With r2SCAN, we obtain for C15b HfNi5 an unscreened free-carrier plasma energy ħω_p of 2.87 eV, a lowest volume plasmon energy Ep of 9.68 eV, a plasmonic quality factor −ε1/ε2 at 633 nm of 0.49, a total solar absorptance of an opaque surface of 35 %, a T_lum (film thickness 10 nm) of 23 % and a mean ε2 over 800–2500 nm (interband only, no Drude term) of 64.
With r2SCAN+rVV10, we obtain for Sb2YbZn2 in P-3m1, no. 164 an unscreened free-carrier plasma energy ħω_p of 1.87 eV, a minimum unscreened plasma energy over polarizations of 1.22 eV, a lowest volume plasmon energy Ep of 13.97 eV, a total solar absorptance of an opaque surface of 60 %, a T_lum (film thickness 10 nm) of 31 % and a hyperbolic spectral bandwidth Δ(ħω) of 0.00 eV.
With r2SCAN, we obtain for Au6SiSn2Sr3 in P-3m1, no. 164 an unscreened free-carrier plasma energy ħω_p of 3.83 eV, a minimum unscreened plasma energy over polarizations of 3.62 eV, a lowest volume plasmon energy Ep of 11.20 eV, a plasmonic quality factor −ε1/ε2 at 633 nm of 0.14, a total solar absorptance of an opaque surface of 44 % and a T_lum (film thickness 10 nm) of 30 %.
Calculations on InLaPdRh in P-6m2, no. 187 with r2SCAN yield an unscreened free-carrier plasma energy ħω_p of 3.89 eV, a minimum unscreened plasma energy over polarizations of 2.88 eV, a lowest volume plasmon energy Ep of 10.39 eV, a plasmonic quality factor −ε1/ε2 at 633 nm of 0.10, a total solar absorptance of an opaque surface of 41 % and a T_lum (film thickness 10 nm) of 30 %.
With r2SCAN, we obtain for CrPt5Sb in P4/mmm, no. 123 an unscreened free-carrier plasma energy ħω_p of 4.48 eV, a minimum unscreened plasma energy over polarizations of 4.02 eV, a lowest volume plasmon energy Ep of 23.87 eV, a plasmonic quality factor −ε1/ε2 at 633 nm of 0.08, a total solar absorptance of an opaque surface of 36 % and a T_lum (film thickness 10 nm) of 14 %.
Calculations on PdRhSn4 in P4/mmm, no. 123 with r2SCAN yield an unscreened free-carrier plasma energy ħω_p of 5.80 eV, a minimum unscreened plasma energy over polarizations of 5.58 eV, a lowest volume plasmon energy Ep of 14.53 eV, a plasmonic quality factor −ε1/ε2 at 633 nm of 0.02, a total solar absorptance of an opaque surface of 39 % and a T_lum (film thickness 10 nm) of 20 %.
Calculations on Ca3In2Zn9 in Immm, no. 71 with r2SCAN yield an unscreened free-carrier plasma energy ħω_p of 4.94 eV, a minimum unscreened plasma energy over polarizations of 4.47 eV, a lowest volume plasmon energy Ep of 11.46 eV, a plasmonic quality factor −ε1/ε2 at 633 nm of 0.67, a total solar absorptance of an opaque surface of 29 % and a T_lum (film thickness 10 nm) of 20 %.
Calculations on BBr2Zr2 in R-3m, no. 166 with r2SCAN+rVV10 yield an unscreened free-carrier plasma energy ħω_p of 3.59 eV, a minimum unscreened plasma energy over polarizations of 0.56 eV, a lowest volume plasmon energy Ep of 19.50 eV, an interband threshold energy Eib of 1.00 eV, a total solar absorptance of an opaque surface of 64 % and a T_lum (film thickness 10 nm) of 70 %.
Calculations on CdNi4Sc in F-43m, no. 216 with r2SCAN yield an unscreened free-carrier plasma energy ħω_p of 3.84 eV, a lowest volume plasmon energy Ep of 7.97 eV, a plasmonic quality factor −ε1/ε2 at 633 nm of 0.73, a total solar absorptance of an opaque surface of 36 %, a T_lum (film thickness 10 nm) of 31 % and a mean ε2 over 800–2500 nm (interband only, no Drude term) of 57.
Calculations on BCoInNi2 in P4/mmm, no. 123 with r2SCAN yield an unscreened free-carrier plasma energy ħω_p of 3.32 eV, a minimum unscreened plasma energy over polarizations of 2.55 eV, a lowest volume plasmon energy Ep of 15.42 eV, a plasmonic quality factor −ε1/ε2 at 633 nm of 0.12, a total solar absorptance of an opaque surface of 46 % and a T_lum (film thickness 10 nm) of 33 %.
Calculations on NdNiAl in P-62m with r2SCAN yield an unscreened free-carrier plasma energy ħω_p of 3.13 eV, a minimum unscreened plasma energy over polarizations of 2.51 eV, a lowest volume plasmon energy Ep of 14.02 eV, a total solar absorptance of an opaque surface of 41 %, a T_lum (film thickness 10 nm) of 20 % and a hyperbolic spectral bandwidth Δ(ħω) of 0.00 eV.
With r2SCAN, we obtain for CuLa2Pt3 in Fmmm, no. 69 an unscreened free-carrier plasma energy ħω_p of 3.26 eV, a minimum unscreened plasma energy over polarizations of 3.20 eV, a lowest volume plasmon energy Ep of 11.76 eV, a total solar absorptance of an opaque surface of 50 %, a T_lum (film thickness 10 nm) of 20 % and a hyperbolic spectral bandwidth Δ(ħω) of 0.00 eV.